DFT results

Task: estimate the PBEsol result for the (111) surface plane of L12 AuTi3 (film 9.3 angstroms in thickness).
Answer: vacuum work function 4.34 eV

Task: estimate the PBEsol result for WMo3S8 in P-6m2 (remark: doubtful: it includes the strain energy of another functional's geometry).
Answer: formation energy from the elements -0.97 eV/atom

Q: What does PBEsol give for Sn substituting for In (site 3 of 3) in In5Ga2P7 in Cm (1 in 10)?
A: The lattice parameter along the a axis is 7.068 Å, the lattice constant b is 28.42 Å, the c-axis length is 4.116 Å, the average distance from the impurity site to the 4 nearest atoms is 2.578 Å and the volumetric strain based on volume per atom is 1.063 %.

Q: What does PBEsol give for the (010) surface plane of Nb2O5 in Pmmn (film 19.3 angstroms in thickness)?
A: The mean NN distance is 1.864 Å, the slab thickness between the outermost nuclei is 17.42 Å and the shortest interatomic distance is 1.791 Å.